Simulation summary

DFT-r2SCAN gives Ca2Au8Zn3Ga in C222, orthorhombic an optical reflectivity R at 450 nm of 62 %, an optical reflectivity R at 550 nm of 70 %, an optical reflectivity R at 633 nm of 72 % and an optical reflectivity R at 650 nm of 72 %.